With r²SCAN, we obtain for the Mo-Ti complex formed by replacing two Cu atoms with one Mo and one Ti in copper (Cu) (space group Fm-3m) (cell with 108 lattice sites, actual separation 3.60 Å, nominal site separation 3.57 Å, 4 mutual host neighbours) a d_min(Ti-Cu) of 2.56 Å and a displacement of Ti from the ideal lattice site of 0.01 Å.